Ge3Si3N8 (space group R-3m)
functional: PBE
average volume per atom: 9.3 Å^3/atom

β-tin Si, Oᵢ⁰ defect, 32 atoms per supercell
functional: GFN1-xTB (tight binding)
remark: doubtful: the k-mesh, or the interpolation on it, may be too coarse
density of states N(E) averaged over approximately EF ± 0.4 eV: 0.508 states/eV per atom

orthorhombic NiRu₅ (100) (space group Pmn2₁), film 6.8 angstroms in thickness
functional: PBE
E_surf: 3.03 J/m^2

rhombohedral ZnHgTe₂ (space group R3m), Ga_{Zn} defect, site fraction 1/7
functional: PBEsol+D3
theoretical energy of the lowest unoccupied state relative to the highest occupied state: 0.000 eV

tetragonal Al₄CuIr (space group I422), Cd_{Al} defect, site fraction 1/16
functional: PBEsol
density of states N(E) averaged over approximately EF ± 0.4 eV: 0.407 states/eV per atom

orthorhombic PtSi (010), film 3.6 angstroms in thickness
functional: PBEsol
remark: doubtful
density of states N(E) averaged over approximately EF ± 0.4 eV: 0.539 states/eV per atom

Sn₂Ni₃Cu, (001) film, t_film ≈ 13 Å, surface ∥ parent {001}_tet, In replacing the outermost Sn
functional: PBE
density of states N(E) averaged over approximately EF ± 0.2 eV: 0.677 states/eV per atom

rhombohedral Na₂ClBr (11-20) (space group R-3m), film 15.9 angstroms in thickness
functional: PBE+D4
theoretical bandgap: 4.08 eV

rhombohedral ZnCdTe₂ (11-20) (space group R3m), film 4.5 angstroms in thickness
functional: PBE0@PBE
theoretical minimum direct energy gap: 3.529 eV

hexagonal Pb₂W (0001) (space group P6₂22), film 12.7 angstroms in thickness
functional: PBE
E_surf: 0.40 J/m^2

VCr2O6 (space group P42/mnm), (001) surface, 12.8 Å film
functional: PBEsol
total magnetic moment per atom: 0.56 μB/atom

BaHfTe3 (space group Pnma), (100) surface, 16.1 Å film
functional: PBEsol
mean nearest-neighbor separation: 2.901 Å
distance between the top and bottom atomic planes of the slab: 15.04 Å
min. internuclear distance: 2.683 Å

tolbachite (CuCl₂), sheet, layer count 2
functional: r²SCAN+D3(BJ)
E_vac − E_CBM: 6.36 eV

Ce2BiO2 (space group I4/mmm), (101) surface, 3.8 Å film
functional: PBEsol
vacuum work function: 2.41 eV

cubic AlN (space group F-43m)
functional: PBE+D3
theoretical bandgap: 3.31 eV
observed: band gap 5.34 eV (zincblende)

trigonal Mg₃SSeTe (space group P3m1), Al_{Mg} defect (next to 1 S and 3 Se), site fraction 1/12
functional: SCAN
remark: doubtful
total spin moment ms of the cell: 0.444 μ_B
largest atomic spin magnetic moment: 0.059 μ_B

orthorhombic ZnCd₄Te₅ (100) (space group Imm2), film 4.6 angstroms in thickness
functional: LDA
theoretical minimum direct energy gap: 2.165 eV
observed: Cd0.8Zn0.2Te (alloy, F-43m): optical gap 1.57 eV (300 K, transmission cut-on energy, optical transmission)

orthorhombic MoWTe₄ (space group Pmma)
functional: rev-vdW-DF2
lattice parameter along the a axis: 14.09 Å
b lattice parameter: 3.536 Å
unit-cell parameter c: 6.125 Å

Zn2SiGeN4 (space group Pc)
functional: PBE+D3(BJ)
average volume per atom: 11.0 Å^3/atom

orthorhombic MgCdBr₂I₂ (space group Pmm2), Se_{I} defect (next to 2 Cd), site fraction 1/8
functional: PET-OMat-S+D3(BJ) (machine-learned potential)
substitution energy: 1.74 eV

trigonal TiSeTe (space group P3m1), sheet, 1L
functional: PBE+D3(BJ)
mean nearest-neighbor separation: 2.611 Å
thickness between the outermost atoms: 3.318 Å
lattice parameter along the a axis: 3.579 Å

GeSb2Se2Te2 (space group R3m), sheet, 2 layers
functional: HSE06
theoretical bandgap: 0.31 eV

tetragonal AlGaAu (space group I-4m2), Au_{Ga}⁰ defect, +4.5% biaxial strain in the (001) plane, 24-atom supercell
functional: PBEsol
mean radial displacement of the defect's first coordination shell (positive outward): 0.002 Å
displacement d_max of the most displaced host atom: 0.112 Å

triclinic AlGa₃In₂AsP₅ (space group P1)
functional: PBE
hole effective mass (harmonic mean over directions): 0.182 m_e
In₂Ga₃AlAs₆–In₂Ga₃AlP₆ mixing energy (C2 endmembers as reference): 4.304 meV/atom

FeB-type HfSi (100), film 13.7 angstroms in thickness
functional: r²SCAN
theoretical bandgap: 0.00 eV

AlBN₂, sheet
functional: PBE+D3
E_vac − E_CBM: 1.96 eV

tetragonal Cu₂SrO₂ (space group I4₁/amd), N_{O} defect, with 12.5% nitrogen
functional: PBEsol0
theoretical energy of the lowest unoccupied state relative to the highest occupied state: 1.811 eV
total spin moment ms of the cell: 1 μ_B
largest atomic spin magnetic moment: 0.397 μ_B

WMoO6 (space group P4cc)
functional: LDA
hole effective mass (harmonic mean over directions): 1.735 m_e

L11 CuNi
functional: r²SCAN
density of states N(E) averaged over approximately EF ± 0.2 eV: 0.772 states/eV per atom
average Fermi velocity: 4.022 10⁵ m/s
spin polarisation of the electronic states near the Fermi level: -51.50 %
largest atomic spin magnetic moment: 0.408 μ_B

trigonal Ti₂SSe₃ (space group P3m1), W_{Ti} defect (next to 6 Se), site fraction 1/8
functional: PBE
density of states N(E) averaged over approximately EF ± 0.4 eV: 0.523 states/eV per atom

rhombohedral In₂O₃, Va_{In}⁰ defect, O-rich environment, 30 atoms per supercell
functional: PBEsol
remark: doubtful: it includes the strain energy of another functional's geometry
energy of formation: 4.66 eV

orthorhombic TaTiSi₄ (space group F222)
functional: LDA
density of states N(E) averaged over approximately EF ± 0.2 eV: 0.249 states/eV per atom